[r2SCAN meta-GGA] TiSn3O8 in Pmm2: ΔEf = -2.21 eV/atom
[HSE06 hybrid DFT] Ac2Zr2O7 in Imma: ΔEf = -3.56 eV/atom
[HSE06 hybrid DFT] Zn2Ta2NF11 in C2: ΔEf = -2.81 eV/atom
[r2SCAN meta-GGA] Th2TiO6 in C2/c: ΔEf = -3.81 eV/atom